Q: What does PBEsol ΔSCF on r2SCAN+rVV10 geometries give for an Al atom (in CH4AlO; bonded to O and C, and to 2 O of the surface) of the adsorbed product of the step O-AlMe2* + H2O → O-AlMe(OH)* + CH4 (earlier: AlMe3 monomer binds at O-H and loses Me as CH4) on hydroxylated α-Al2O3(0001), with 15.3 bridging OH per nm² (coverage 0.73 per nm²) (remark: its lab check passed, but had no case like this; the product may have lower forms)?
A: The ΔBE(Al 2p3/2) vs. the substrate peak is -0.10 eV.